Computed values

When gaseous Fe(C6H6)(C4H6)⁻ (doublet, anion of: (benzene)(butadiene)iron) is calculated with r²SCAN-D4//ωB97X-D3(BJ) (remark: the ion is at best metastable), the electronic energy of the quartet relative to the doublet is 0.60 eV.
When gaseous CoCp(CO)(py)⁺ (doublet, cation of: carbonyl(cyclopentadienyl)(pyridine)cobalt) is calculated with r²SCAN-D4//ωB97X-D3(BJ), the electronic energy of the quartet relative to the doublet is 1.07 eV.
When gaseous CoCp(CO)(py)⁻ (doublet, anion of: carbonyl(cyclopentadienyl)(pyridine)cobalt) is calculated with B2GP-PLYP-D3(BJ)//ωB97X-D3(BJ), the electronic energy of the quartet relative to the doublet is 0.15 eV.
When gaseous MnCp(CO)2(NH3)⁻ (doublet, in loosely held pieces, anion of: amminedicarbonyl(cyclopentadienyl)manganese) is calculated with r²SCAN-D4//ωB97X-D3(BJ) (remark: the quartet is spin-contaminated, so the true gap may differ much), the electronic energy of the quartet relative to the doublet is 1.06 eV.